Computed values

According to HSE06 hybrid DFT, a vacancy on an O site near the interface of nitrided SiO2 with Si(001) (a-SiO2 side, 2.7 Å from interface 1, site with 2 Si nearest neighbors) (remark: one site in one model) has a total spin magnetization in charge state 0 of 0.00 μ_B and a nearest Si–Si spacing across the vacancy for q = 0 of 2.35 angstrom.

According to HSE06 hybrid DFT, a Si dangling bond (backed by three O) with Sb in place of the Si near the interface of SiO2 on Si0.75Ge0.25(110) strained to Si (z = 4.3 Å into amorphous SiO2, with z = 0 at interface 2) (remark: one site in one model) has a total spin magnetization in charge state 0 of 0.00 μ_B, a closest-neighbor bond length of the Sb atom, to O, charge state 0 of 1.906 angstrom and an IAO charge on the antimony atom (q = 0) of 1.58 e.

At the HSE06 hybrid DFT level, H interstitial defect in the vicinity of the orthorhombic HfO2(100)/a-SiO2 interface (on the a-SiO2 side, 0.7 Å from interface 1, bonds: 1 O at charge +1, 1 Si at charge -1) (remark: one site in one model) shows a total spin magnetization in charge state -1 of 0.00 μ_B, a closest-neighbor bond length of the H atom, to Si, charge state -1 of 1.480 angstrom and an IAO charge on the hydrogen atom (q = -1) of -0.16 e.

At the HSE06 hybrid DFT level, interstitial C near the interface of nitrided SiO2 on the polar faces of 4H-SiC (1.2 Å into the amorphous SiO2 from interface 1, the Si face, (0001), of 4H-SiC against nitrided SiO2, bonded to 1 C + 1 H at charge +2, bonded to 1 C + 1 H + 2 Si at charge -2) (remark: one site in one model; the defect moves or rebonds away from this site) shows a total spin magnetization in charge state +2 of 0.00 μ_B, a closest-neighbor bond length of the C atom, to H, charge state +2 of 1.065 angstrom and an IAO charge on the carbon atom (q = +2) of -0.12 e.

At the HSE06 hybrid DFT level, the O interstitial at the a-SiO2/a-InGaZnO4 interface, structural model 2 (charge-dependent bonding (+1: 1 In + 1 O, -2: 3 In), 1.1 Å within a-SiO2 from interface 2) (remark: one site in one model; its depth differs with its charge) shows a total spin magnetization in charge state +1 of 1 μ_B, a shortest interatomic distance from the O atom to a bonded neighbor, O, charge state +1 of 1.319 angstrom, an IAO charge on the oxygen atom (q = +1) of -0.19 e and a peak single-atom spin from Hirshfeld population analysis, on O, in the +1 charge state of 0.52 μ_B.

At the HSE06 hybrid DFT level, O interstitial near the amorphous HfO2/amorphous In3GaZn2O8 interface (within amorphous In3GaZn2O8, 5.4 Å off interface 2, attached to 2 O in charge state q = +2, to 2 In and 1 Zn in charge state q = -2) (remark: one site in one model; its depth differs with its charge) shows a total spin magnetization in charge state +2 of 0.00 μ_B, a shortest interatomic distance from the O atom to a bonded neighbor, O, charge state +2 of 1.408 angstrom and an IAO charge on the oxygen atom (q = +2) of 0.00 e.